Relaxed structures from a DFT study of Ge on Al's site at the 1/2⟨110⟩ 60° dislocation in Al (Fm-3m)

They can include metastable forms and reference structures, such as a clean host or a free molecule. Learned potentials proposed many of the starting structures, and made any amorphous part.

The defect in the dipole's cell (Al629Ge), relaxed in PBEsol with the first 429 atoms held:
630
Lattice="43.3893 0 -0.7098 1.2841 27.7781 0.7352 0 0 8.5178" pbc="T T T"
Al 25.912 0.876 -0.267
Al 20.826 1.059 -0.305
Al 22.583 3.271 -0.233
Al 24.313 5.518 -0.17
Al 21.109 7.94 -0.125
Al 22.811 10.21 -0.08
Al 24.48 12.485 -0.044
Al 26.127 14.764 -0.018
Al 29.335 19.42 0.063
Al 27.115 21.808 0.186
Al 3.698 10.674 0.251
Al 32.484 21.824 0.323
Al 28.861 24.051 0.342
Al 23.665 24.211 0.286
Al 25.457 26.413 0.371
Al 30.59 26.328 0.469
Al 34.118 24.101 0.629
Al 2.873 1.386 0.794
Al 4.491 3.717 0.83
Al 37.713 21.954 0.808
Al 39.265 24.295 0.781
Al 44.328 24.488 0.819
Al 41.233 19.77 0.943
Al 42.745 22.14 0.854
Al 8.019 1.49 0.991
Al 23.372 0.953 1.127
Al 18.273 1.177 1.109
Al 13.153 1.408 1.09
Al 9.747 3.768 1.118
Al 6.125 5.994 1.135
Al 36.403 19.545 1.119
Al 25.104 3.194 1.203
Al 20.053 3.373 1.179
Al 14.944 3.61 1.175
Al 21.814 5.596 1.242
Al 16.768 5.804 1.251
Al 11.492 6.012 1.274
Al 23.559 7.853 1.292
Al 18.676 8.045 1.302
Al 13.914 8.303 1.338
Al 9.278 8.399 1.398
Al 20.391 10.314 1.353
Al 15.6 10.571 1.396
Al 22.07 12.585 1.393
Al 17.28 12.84 1.433
Al 23.725 14.857 1.426
Al 31.666 19.453 1.421
Al 10.841 10.766 1.463
Al 12.485 13.056 1.479
Al 18.94 15.113 1.468
Al 14.131 15.335 1.505
Al 9.285 15.421 1.545
Al 25.39 17.122 1.455
Al 20.624 17.385 1.509
Al 15.8 17.611 1.541
Al 27.021 19.411 1.516
Al 2.543 26.828 1.519
Al 4.59 8.361 1.597
Al 6.091 10.733 1.584
Al 7.673 13.087 1.55
Al 4.438 15.35 1.617
Al 1.169 17.57 1.647
Al 6.042 17.709 1.586
Al 10.927 17.733 1.557
Al 22.338 19.655 1.564
Al 2.744 19.945 1.594
Al 17.502 19.881 1.586
Al 12.593 20.028 1.586
Al 7.667 20.05 1.58
Al 29.827 21.796 1.633
Al 24.432 21.901 1.617
Al 19.306 22.127 1.638
Al 4.342 22.299 1.57
Al 14.298 22.302 1.631
Al 9.317 22.37 1.6
Al 5.97 24.639 1.578
Al 7.621 26.969 1.622
Al 2.851 12.971 1.67
Al 26.252 24.1 1.717
Al 21.102 24.333 1.704
Al 16.026 24.549 1.694
Al 10.992 24.67 1.651
Al 12.698 26.944 1.728
Al 28.019 26.343 1.823
Al 22.895 26.523 1.777
Al 17.784 26.762 1.766
Al 31.489 24.067 1.857
Al 35.144 21.873 2.079
Al 36.709 24.197 2.152
Al 41.802 24.394 2.223
Al 5.437 1.463 2.298
Al 43.678 19.864 2.326
Al 40.24 22.048 2.268
Al 7.12 3.751 2.441
Al 42.132 17.473 2.403
Al 38.805 19.665 2.425
Al 20.826 1.059 2.534
Al 15.714 1.298 2.523
Al 10.59 1.477 2.476
Al 25.912 0.876 2.572
Al 22.583 3.271 2.606
Al 17.508 3.488 2.596
Al 12.357 3.721 2.583
Al 24.312 5.518 2.669
Al 19.304 5.694 2.663
Al 14.176 5.92 2.684
Al 8.78 6.023 2.666
Al 21.109 7.94 2.714
Al 16.274 8.166 2.736
Al 34.022 19.457 2.706
Al 11.592 8.408 2.785
Al 22.811 10.21 2.76
Al 17.988 10.436 2.791
Al 13.221 10.698 2.846
Al 24.48 12.485 2.796
Al 19.672 12.708 2.832
Al 26.127 14.764 2.822
Al 27.771 17.053 2.838
Al 6.946 8.365 2.88
Al 8.466 10.761 2.934
Al 14.886 12.964 2.875
Al 10.078 13.096 2.929
Al 21.332 14.981 2.868
Al 16.541 15.235 2.907
Al 11.711 15.399 2.942
Al 23.012 17.25 2.905
Al 18.22 17.507 2.947
Al 29.335 19.42 2.902
Al 5.264 13.044 3.023
Al 6.861 15.402 2.995
Al 3.602 17.651 3.031
Al 8.484 17.739 2.988
Al 13.367 17.689 2.969
Al 24.698 19.518 2.963
Al 19.935 19.776 2.998
Al 5.204 20.01 3.003
Al 15.051 19.967 3.008
Al 10.131 20.057 3.002
Al 27.115 21.808 3.026
Al 1.852 22.226 2.984
Al 6.83 22.35 3.002
Al 11.806 22.353 3.037
Al 3.457 24.572 2.968
Al 8.481 24.676 3.034
Al 5.082 26.911 2.983
Al 3.698 10.674 3.091
Al 2.017 15.271 3.087
Al 21.842 22.017 3.05
Al 16.796 22.224 3.058
Al 23.665 24.211 3.125
Al 18.557 24.448 3.121
Al 13.506 24.626 3.097
Al 10.161 26.978 3.105
Al 32.484 21.824 3.162
Al 28.861 24.051 3.181
Al 25.457 26.413 3.21
Al 20.337 26.644 3.191
Al 15.237 26.868 3.173
Al 30.59 26.328 3.308
Al 34.118 24.101 3.468
Al 2.873 1.386 3.633
Al 37.713 21.954 3.647
Al 39.265 24.295 3.62
Al 4.491 3.717 3.669
Al 42.745 22.14 3.694
Al 44.328 24.488 3.658
Al 8.019 1.49 3.83
Al 41.233 19.77 3.782
Al 18.273 1.177 3.948
Al 13.153 1.408 3.929
Al 23.372 0.953 3.966
Al 25.104 3.194 4.042
Al 20.053 3.373 4.018
Al 14.944 3.61 4.014
Al 9.747 3.768 3.958
Al 6.125 5.994 3.974
Al 36.403 19.545 3.958
Al 21.814 5.596 4.082
Al 16.768 5.804 4.09
Al 11.492 6.012 4.114
Al 23.559 7.853 4.131
Al 18.676 8.045 4.142
Al 13.914 8.303 4.177
Al 9.278 8.399 4.238
Al 20.391 10.314 4.192
Al 15.6 10.571 4.235
Al 22.07 12.585 4.233
Al 10.841 10.766 4.302
Al 17.28 12.84 4.272
Al 12.485 13.056 4.318
Al 23.725 14.857 4.265
Al 18.94 15.113 4.308
Al 14.131 15.335 4.344
Al 25.39 17.122 4.294
Al 20.624 17.385 4.349
Al 31.666 19.453 4.26
Al 4.59 8.361 4.436
Al 6.091 10.733 4.423
Al 7.673 13.087 4.389
Al 9.285 15.421 4.384
Al 15.8 17.611 4.38
Al 6.042 17.709 4.425
Al 10.927 17.733 4.397
Al 27.021 19.411 4.355
Al 22.338 19.655 4.403
Al 2.744 19.945 4.433
Al 17.502 19.881 4.426
Al 12.593 20.028 4.425
Al 7.667 20.05 4.419
Al 4.342 22.299 4.409
Al 9.317 22.37 4.44
Al 5.97 24.639 4.417
Al 2.543 26.828 4.358
Al 2.851 12.971 4.509
Al 4.438 15.35 4.456
Al 1.169 17.57 4.487
Al 29.827 21.796 4.472
Al 24.432 21.901 4.456
Al 19.306 22.127 4.477
Al 14.298 22.302 4.47
Al 21.102 24.333 4.543
Al 16.026 24.549 4.533
Al 10.992 24.67 4.49
Al 7.621 26.969 4.461
Al 26.252 24.1 4.556
Al 22.895 26.523 4.617
Al 17.784 26.762 4.605
Al 12.698 26.944 4.567
Al 31.489 24.067 4.696
Al 28.019 26.343 4.662
Al 35.144 21.873 4.918
Al 36.709 24.197 4.991
Al 5.437 1.463 5.137
Al 40.24 22.048 5.107
Al 41.802 24.394 5.062
Al 42.132 17.473 5.243
Al 43.678 19.864 5.165
Al 10.59 1.477 5.316
Al 7.12 3.751 5.281
Al 38.805 19.665 5.265
Al 25.912 0.876 5.411
Al 20.826 1.059 5.374
Al 15.714 1.298 5.362
Al 22.583 3.271 5.445
Al 17.508 3.488 5.436
Al 12.357 3.721 5.422
Al 24.312 5.518 5.508
Al 19.304 5.694 5.502
Al 14.176 5.92 5.523
Al 8.78 6.023 5.506
Al 34.022 19.457 5.545
Al 21.109 7.94 5.553
Al 16.274 8.166 5.576
Al 11.592 8.408 5.624
Al 22.811 10.21 5.599
Al 17.988 10.436 5.63
Al 24.48 12.485 5.635
Al 6.946 8.365 5.72
Al 13.221 10.698 5.685
Al 19.672 12.708 5.671
Al 14.886 12.964 5.714
Al 26.127 14.764 5.661
Al 21.332 14.981 5.707
Al 16.541 15.235 5.746
Al 27.771 17.053 5.677
Al 23.012 17.25 5.744
Al 29.335 19.42 5.742
Al 8.466 10.761 5.773
Al 10.078 13.096 5.768
Al 6.861 15.402 5.835
Al 11.711 15.399 5.781
Al 18.22 17.507 5.787
Al 8.484 17.739 5.827
Al 13.367 17.689 5.809
Al 24.698 19.518 5.802
Al 19.935 19.776 5.837
Al 5.204 20.01 5.842
Al 15.051 19.967 5.847
Al 10.131 20.057 5.841
Al 1.852 22.226 5.823
Al 6.83 22.35 5.841
Al 3.457 24.572 5.807
Al 5.082 26.911 5.823
Al 3.698 10.674 5.93
Al 5.264 13.044 5.863
Al 2.017 15.271 5.926
Al 3.602 17.651 5.871
Al 27.115 21.808 5.865
Al 21.842 22.017 5.889
Al 16.796 22.224 5.897
Al 11.806 22.353 5.877
Al 13.506 24.626 5.936
Al 8.481 24.676 5.873
Al 10.161 26.978 5.945
Al 32.484 21.824 6.002
Al 28.861 24.051 6.02
Al 23.665 24.211 5.965
Al 18.557 24.448 5.96
Al 25.457 26.413 6.049
Al 20.337 26.644 6.031
Al 15.237 26.868 6.012
Al 30.59 26.328 6.147
Al 34.118 24.101 6.307
Al 2.873 1.386 6.472
Al 4.491 3.717 6.508
Al 37.713 21.954 6.486
Al 42.745 22.14 6.533
Al 39.265 24.295 6.459
Al 44.328 24.488 6.497
Al 41.233 19.77 6.622
Al 8.019 1.49 6.669
Al 23.372 0.953 6.806
Al 18.273 1.177 6.787
Al 13.153 1.408 6.769
Al 9.747 3.768 6.797
Al 6.125 5.994 6.814
Al 36.403 19.545 6.797
Al 25.104 3.194 6.882
Al 20.053 3.373 6.858
Al 14.944 3.61 6.853
Al 21.814 5.596 6.921
Al 16.768 5.804 6.929
Al 11.493 6.012 6.953
Al 23.559 7.853 6.971
Al 18.676 8.045 6.981
Al 13.914 8.303 7.016
Al 20.391 10.314 7.032
Al 9.278 8.399 7.077
Al 15.6 10.571 7.074
Al 10.841 10.766 7.142
Al 22.07 12.585 7.072
Al 17.28 12.84 7.112
Al 23.725 14.857 7.105
Al 18.94 15.113 7.147
Al 25.39 17.122 7.134
Al 31.666 19.453 7.1
Al 7.673 13.087 7.228
Al 12.485 13.056 7.157
Al 14.131 15.335 7.183
Al 9.285 15.421 7.223
Al 20.624 17.385 7.188
Al 15.8 17.611 7.219
Al 10.927 17.733 7.236
Al 27.021 19.411 7.194
Al 22.338 19.655 7.243
Al 4.342 22.299 7.248
Al 2.543 26.828 7.197
Al 4.59 8.361 7.275
Al 6.091 10.733 7.262
Al 2.851 12.971 7.348
Al 4.438 15.35 7.295
Al 1.169 17.57 7.326
Al 6.042 17.709 7.265
Al 2.744 19.945 7.273
Al 17.502 19.881 7.265
Al 12.593 20.028 7.264
Al 7.667 20.05 7.258
Al 29.827 21.796 7.312
Al 24.432 21.901 7.295
Al 19.306 22.127 7.316
Al 14.298 22.302 7.31
Al 9.317 22.37 7.279
Al 5.97 24.639 7.256
Al 10.992 24.67 7.33
Al 7.621 26.969 7.301
Al 26.252 24.1 7.396
Al 21.102 24.333 7.382
Al 16.026 24.549 7.372
Al 17.784 26.762 7.445
Al 12.698 26.944 7.406
Al 31.489 24.067 7.536
Al 28.019 26.343 7.502
Al 22.895 26.523 7.456
Al 35.144 21.873 7.758
Al 36.709 24.197 7.831
Al 40.24 22.048 7.947
Al 41.802 24.394 7.901
Al 5.437 1.463 7.977
Al 43.678 19.864 8.005
Al 7.12 3.751 8.12
Al 42.132 17.473 8.082
Al 38.805 19.665 8.104
Al 15.714 1.298 8.202
Al 10.59 1.477 8.155
Al 17.508 3.488 8.275
Al 12.357 3.721 8.262
Al 19.304 5.694 8.341
Al 8.78 6.023 8.345
Al 14.176 5.92 8.362
Al 16.274 8.166 8.415
Al 34.022 19.457 8.385
Al 11.592 8.408 8.464
Al 17.988 10.436 8.47
Al 13.221 10.698 8.524
Al 19.672 12.708 8.511
Al 21.332 14.981 8.546
Al 27.771 17.053 8.516
Al 6.946 8.365 8.559
Al 8.466 10.761 8.613
Al 14.886 12.964 8.553
Al 10.078 13.096 8.607
Al 16.541 15.235 8.586
Al 11.711 15.399 8.621
Al 23.012 17.25 8.583
Al 18.22 17.507 8.626
Al 13.367 17.689 8.648
Al 24.698 19.518 8.641
Al 3.457 24.572 8.647
Al 5.264 13.044 8.702
Al 6.861 15.402 8.674
Al 3.602 17.651 8.71
Al 8.484 17.739 8.667
Al 19.935 19.776 8.677
Al 5.204 20.01 8.681
Al 15.051 19.967 8.687
Al 10.131 20.057 8.68
Al 21.842 22.017 8.728
Al 1.852 22.226 8.663
Al 16.796 22.224 8.737
Al 6.83 22.35 8.681
Al 11.806 22.353 8.716
Al 8.481 24.676 8.713
Al 5.082 26.911 8.662
Al 2.017 15.271 8.766
Al 18.557 24.448 8.8
Al 13.506 24.626 8.776
Al 10.161 26.978 8.784
Al 20.337 26.644 8.87
Al 15.237 26.868 8.852
Al 42.283 10.453 -0.291
Al 39.008 12.643 -0.263
Al 30.989 0.85 -0.162
Al 27.618 3.149 -0.19
Al 40.769 8.048 -0.192
Al 37.439 10.242 -0.191
Al 34.174 12.47 -0.156
Al 36.066 0.99 -0.057
Al 32.641 3.181 -0.116
Al 37.671 3.327 -0.066
Al 29.294 5.448 -0.138
Al 34.271 5.524 -0.11
Al 39.256 5.677 -0.101
Al 26.018 7.792 -0.125
Al 30.941 7.767 -0.118
Al 35.866 7.87 -0.121
Al 27.684 10.087 -0.097
Al 32.568 10.11 -0.124
Al 29.326 12.398 -0.084
Al 30.939 14.732 -0.088
Al 41.154 1.187 -0.003
Al 42.735 3.522 -0.03
Al 2.209 8.272 0.344
Al 0.897 5.864 0.652
Al 35.736 26.431 0.666
Al 40.845 26.63 0.754
Al 42.992 15.171 1.014
Al 39.718 17.365 1.043
Al 41.42 12.757 1.095
Al 38.172 14.949 1.141
Al 28.449 0.841 1.194
Al 43.197 8.152 1.166
Al 39.865 10.343 1.185
Al 36.595 12.543 1.213
Al 34.914 17.144 1.211
Al 33.527 0.907 1.317
Al 30.13 3.143 1.266
Al 35.152 3.249 1.333
Al 26.804 5.466 1.263
Al 31.784 5.469 1.299
Al 36.762 5.59 1.321
Al 41.761 5.769 1.322
Al 28.478 7.763 1.299
Al 33.404 7.81 1.298
Al 38.324 7.952 1.263
Al 25.244 10.131 1.331
Al 30.126 10.08 1.312
Al 35.006 10.169 1.267
Al 31.75 12.418 1.305
Al 33.348 14.777 1.277
Al 38.611 1.085 1.394
Al 40.197 3.423 1.367
Al 26.901 12.42 1.358
Al 28.534 14.723 1.372
Al 30.146 17.058 1.367
Al 1.299 10.57 1.763
Al 33.172 26.355 2.001
Al 1.9 3.62 2.147
Al 38.296 26.53 2.141
Al 0.314 1.288 2.159
Al 3.465 5.944 2.216
Al 43.389 26.732 2.198
Al 43.83 12.869 2.449
Al 42.283 10.453 2.547
Al 40.581 15.061 2.495
Al 37.314 17.248 2.538
Al 27.618 3.149 2.649
Al 40.769 8.049 2.647
Al 39.009 12.644 2.576
Al 35.761 14.847 2.631
Al 30.99 0.85 2.678
Al 32.642 3.182 2.723
Al 29.294 5.448 2.7
Al 34.272 5.525 2.736
Al 39.255 5.676 2.736
Al 26.018 7.792 2.714
Al 30.942 7.768 2.72
Al 35.867 7.875 2.694
Al 27.684 10.087 2.743
Al 32.568 10.109 2.713
Al 37.44 10.242 2.655
Al 34.174 12.47 2.682
Al 32.521 17.085 2.718
Al 36.066 0.99 2.781
Al 41.154 1.188 2.838
Al 37.671 3.327 2.772
Al 42.734 3.523 2.81
Al 29.326 12.397 2.755
Al 30.939 14.732 2.752
Al 2.209 8.271 3.183
Al 0.897 5.863 3.492
Al 35.736 26.432 3.505
Al 40.845 26.631 3.593
Al 41.421 12.757 3.934
Al 42.992 15.172 3.853
Al 39.718 17.366 3.882
Al 28.448 0.841 4.034
Al 43.196 8.152 4.005
Al 39.871 10.348 4.025
Al 38.173 14.949 3.981
Al 34.914 17.144 4.05
Al 30.129 3.142 4.105
Al 26.804 5.466 4.102
Al 31.775 5.466 4.138
Al 28.479 7.762 4.138
Al 33.395 7.806 4.132
Al 38.336 7.958 4.093
Al 35.006 10.18 4.099
Al 31.753 12.416 4.145
Al 36.596 12.551 4.051
Al 33.348 14.775 4.117
Al 33.527 0.907 4.156
Al 38.61 1.086 4.232
Al 35.153 3.244 4.173
Al 40.194 3.426 4.207
Al 36.761 5.584 4.152
Al 41.757 5.77 4.162
Al 25.244 10.131 4.17
Al 30.129 10.078 4.152
Al 26.901 12.42 4.198
Al 28.534 14.723 4.212
Al 30.146 17.058 4.207
Al 1.299 10.569 4.602
Al 33.172 26.355 4.841
Al 0.314 1.289 4.999
Al 1.901 3.621 4.986
Al 38.296 26.529 4.981
Al 43.39 26.731 5.038
Al 3.465 5.944 5.056
Al 43.829 12.869 5.289
Al 40.581 15.063 5.334
Al 42.285 10.454 5.387
Al 39.01 12.647 5.416
Al 37.314 17.247 5.377
Al 30.987 0.848 5.517
Al 27.618 3.149 5.488
Al 29.29 5.446 5.539
Ge 35.866 7.871 5.547
Al 40.768 8.049 5.487
Al 37.452 10.262 5.489
Al 34.175 12.47 5.523
Al 35.761 14.85 5.47
Al 36.066 0.988 5.621
Al 32.638 3.177 5.562
Al 37.67 3.328 5.611
Al 42.732 3.524 5.649
Al 34.255 5.507 5.573
Al 39.244 5.683 5.575
Al 26.018 7.792 5.554
Al 30.94 7.766 5.56
Al 27.684 10.086 5.582
Al 32.577 10.104 5.553
Al 29.328 12.396 5.594
Al 30.939 14.732 5.591
Al 32.521 17.086 5.557
Al 41.154 1.187 5.677
Al 2.209 8.272 6.023
Al 0.897 5.864 6.331
Al 35.736 26.431 6.345
Al 40.845 26.631 6.432
Al 42.992 15.171 6.692
Al 39.718 17.366 6.722
Al 43.196 8.152 6.844
Al 41.421 12.757 6.774
Al 38.173 14.948 6.82
Al 28.449 0.841 6.873
Al 30.129 3.142 6.945
Al 26.804 5.466 6.942
Al 38.33 7.955 6.947
Al 39.871 10.344 6.865
Al 36.594 12.55 6.891
Al 34.914 17.144 6.889
Al 33.527 0.906 6.995
Al 35.151 3.243 7.012
Al 40.193 3.425 7.045
Al 31.775 5.464 6.977
Al 36.762 5.578 7.008
Al 41.758 5.771 7
Al 28.479 7.763 6.977
Al 33.392 7.805 6.985
Al 25.244 10.131 7.009
Al 30.13 10.079 6.99
Al 35.007 10.176 6.953
Al 26.901 12.42 7.036
Al 31.752 12.415 6.983
Al 33.348 14.775 6.956
Al 30.146 17.058 7.046
Al 38.61 1.086 7.071
Al 28.534 14.723 7.05
Al 1.299 10.569 7.442
Al 33.172 26.355 7.68
Al 0.314 1.288 7.837
Al 1.901 3.62 7.825
Al 38.296 26.53 7.82
Al 3.465 5.945 7.895
Al 43.39 26.731 7.877
Al 43.83 12.869 8.128
Al 40.581 15.061 8.173
Al 37.314 17.247 8.217
Al 35.761 14.847 8.31
Al 32.521 17.086 8.396

The defect in the perfect supercell (Al242Ge), relaxed in PBEsol with the first 39 atoms held:
243
Lattice="22.1298 0 1.4196 12.2943 20.8642 1.4196 0 0 8.5178" pbc="T T T"
Al 7.377 6.955 1.42
Al 9.016 9.273 1.42
Al 8.196 4.637 2.839
Al 9.836 6.955 2.839
Al 6.557 9.273 2.839
Al 11.475 9.273 2.839
Al 18.032 11.591 2.839
Al 22.949 11.591 2.839
Al 19.671 13.91 2.839
Al 21.31 16.228 2.839
Al 7.377 6.955 4.259
Al 9.016 9.273 4.259
Al 20.491 11.591 4.259
Al 25.408 11.591 4.259
Al 22.13 13.91 4.259
Al 8.196 4.637 5.679
Al 9.836 6.955 5.679
Al 6.557 9.273 5.679
Al 11.475 9.273 5.679
Al 18.032 11.591 5.679
Al 22.949 11.591 5.679
Al 19.671 13.91 5.679
Al 21.31 16.228 5.679
Al 7.377 6.955 7.098
Al 9.016 9.273 7.098
Al 20.491 11.591 7.098
Al 25.408 11.591 7.098
Al 22.13 13.91 7.098
Al 8.196 4.637 8.518
Al 9.836 6.955 8.518
Al 6.557 9.273 8.518
Al 11.475 9.273 8.518
Al 18.032 11.591 8.518
Al 22.949 11.591 8.518
Al 19.671 13.91 8.518
Al 21.31 16.228 8.518
Al 20.491 11.591 9.937
Al 25.408 11.591 9.937
Al 22.13 13.91 9.937
Al 2.459 0 1.421
Al 7.376 0.001 1.42
Al 12.294 0.001 1.419
Al 17.201 0.001 1.426
Al 4.095 2.32 1.421
Al 9.015 2.319 1.42
Al 13.935 2.318 1.419
Al 18.848 2.33 1.426
Al 5.736 4.64 1.421
Al 10.656 4.637 1.419
Al 15.575 4.636 1.418
Al 12.295 6.953 1.42
Al 17.212 6.956 1.419
Al 13.934 9.274 1.42
Al 10.654 11.59 1.42
Al 15.573 11.591 1.42
Al 12.294 13.908 1.42
Al 13.931 16.228 1.419
Al 12.305 20.862 1.43
Al 0.002 -0.002 2.84
Al 4.919 0 2.84
Al 9.835 0 2.839
Al 14.752 0 2.84
Al 1.636 2.317 2.84
Al 6.556 2.32 2.84
Al 11.475 2.32 2.839
Al 16.391 2.32 2.84
Al 21.304 2.312 2.836
Al 3.278 4.637 2.839
Al 13.114 4.638 2.838
Al 18.032 4.638 2.84
Al 22.946 4.635 2.839
Al 4.918 6.955 2.84
Al 14.753 6.954 2.839
Al 19.672 6.955 2.84
Al 24.589 6.954 2.84
Al 16.393 9.273 2.839
Al 21.311 9.273 2.839
Al 26.229 9.273 2.839
Al 8.196 11.591 2.839
Al 13.114 11.591 2.84
Al 27.867 11.591 2.84
Al 9.835 13.909 2.841
Al 14.753 13.91 2.839
Al 24.588 13.909 2.841
Al 29.506 13.908 2.839
Al 11.474 16.225 2.841
Al 16.393 16.226 2.84
Al 26.229 16.226 2.84
Al 31.145 16.224 2.838
Al 13.115 18.544 2.841
Al 18.032 18.545 2.839
Al 22.95 18.546 2.839
Al 27.865 18.544 2.838
Al 32.789 18.534 2.845
Al 19.67 -0.002 2.853
Al 2.46 0 4.258
Al 7.377 0 4.259
Al 12.293 0 4.258
Al 17.21 0.002 4.259
Al 4.096 2.32 4.258
Al 9.016 2.32 4.259
Al 13.933 2.319 4.259
Al 18.849 2.321 4.258
Al 5.737 4.638 4.259
Al 10.656 4.638 4.259
Al 15.573 4.638 4.258
Al 20.492 4.631 4.259
Al 12.294 6.954 4.259
Al 17.213 6.958 4.258
Al 22.128 6.956 4.258
Al 13.932 9.274 4.259
Al 18.854 9.273 4.259
Al 23.769 9.274 4.26
Al 10.652 11.591 4.259
Al 15.574 11.59 4.259
Al 12.294 13.906 4.26
Al 17.213 13.91 4.259
Al 27.047 13.909 4.26
Al 13.933 16.226 4.26
Al 18.851 16.227 4.259
Al 23.769 16.226 4.259
Al 28.689 16.229 4.259
Al 15.573 18.545 4.259
Al 20.49 18.545 4.259
Al 25.41 18.544 4.26
Al 30.331 18.551 4.255
Al 0.012 -0.001 5.672
Al 4.918 0 5.679
Al 9.836 0 5.679
Al 14.753 0 5.677
Al 19.672 0.002 5.665
Al 1.641 2.32 5.68
Al 6.556 2.319 5.679
Al 11.474 2.32 5.679
Al 16.391 2.32 5.678
Al 21.305 2.313 5.683
Al 3.278 4.638 5.678
Al 13.114 4.639 5.678
Al 18.033 4.639 5.678
Al 22.947 4.635 5.678
Al 4.918 6.954 5.677
Al 14.754 6.954 5.679
Al 19.672 6.955 5.677
Al 24.589 6.954 5.678
Al 16.393 9.273 5.678
Al 21.31 9.273 5.679
Al 26.229 9.272 5.678
Al 8.196 11.591 5.678
Al 13.113 11.591 5.679
Al 27.868 11.591 5.678
Al 9.834 13.909 5.678
Al 14.754 13.91 5.679
Al 24.588 13.908 5.678
Al 29.509 13.908 5.679
Al 11.474 16.226 5.678
Al 16.393 16.227 5.68
Al 26.229 16.227 5.679
Al 31.144 16.233 5.679
Al 13.115 18.545 5.678
Al 18.032 18.544 5.679
Al 22.95 18.545 5.678
Al 27.87 18.547 5.678
Al 32.787 18.544 5.68
Al 2.46 0.001 7.099
Al 7.377 0 7.099
Al 12.294 0 7.098
Al 17.202 0.002 7.089
Al 4.099 2.32 7.1
Al 9.015 2.317 7.098
Al 13.934 2.318 7.098
Al 18.848 2.331 7.092
Al 5.737 4.639 7.098
Al 10.656 4.638 7.099
Al 15.576 4.636 7.099
Al 20.492 4.641 7.099
Al 12.295 6.954 7.098
Al 17.213 6.956 7.098
Al 22.13 6.956 7.099
Al 13.934 9.273 7.098
Al 18.852 9.274 7.098
Al 23.769 9.273 7.098
Al 10.655 11.591 7.098
Al 15.573 11.591 7.098
Al 12.295 13.908 7.099
Al 17.212 13.911 7.098
Al 27.048 13.911 7.097
Al 13.931 16.228 7.1
Al 18.85 16.227 7.099
Al 23.77 16.225 7.097
Al 28.691 16.229 7.098
Al 15.572 18.547 7.099
Al 20.491 18.546 7.098
Al 25.411 18.545 7.097
Al 30.332 18.552 7.102
Al 4.918 0 8.518
Al 9.836 0.001 8.518
Al 14.752 -0.001 8.517
Ge 19.671 0 8.518
Al 1.64 2.321 8.517
Al 6.556 2.319 8.518
Al 11.475 2.32 8.517
Al 16.399 2.315 8.517
Al 21.319 2.333 8.519
Al 3.279 4.639 8.52
Al 13.117 4.635 8.518
Al 18.033 4.641 8.518
Al 22.949 4.638 8.519
Al 4.919 6.955 8.519
Al 14.754 6.956 8.517
Al 19.672 6.958 8.518
Al 24.59 6.956 8.519
Al 16.392 9.274 8.518
Al 21.31 9.274 8.518
Al 26.228 9.273 8.518
Al 8.197 11.59 8.518
Al 13.114 11.591 8.518
Al 27.867 11.592 8.517
Al 9.835 13.906 8.518
Al 14.753 13.908 8.519
Al 24.588 13.91 8.517
Al 29.505 13.907 8.517
Al 11.473 16.223 8.518
Al 16.39 16.229 8.518
Al 26.228 16.225 8.516
Al 31.145 16.224 8.519
Al 13.107 18.549 8.519
Al 18.032 18.545 8.519
Al 22.951 18.546 8.517
Al 27.866 18.543 8.519
Al 32.788 18.534 8.512
Al 20.491 4.641 9.936
Al 22.131 6.957 9.938
Al 18.852 9.273 9.937
Al 23.769 9.272 9.938
Al 17.212 13.91 9.938
Al 27.046 13.909 9.937
Al 18.851 16.227 9.937
Al 23.77 16.225 9.937
Al 28.687 16.226 9.936
Al 15.572 18.547 9.938
Al 20.491 18.547 9.938
Al 25.407 18.545 9.936
Al 30.317 18.531 9.937
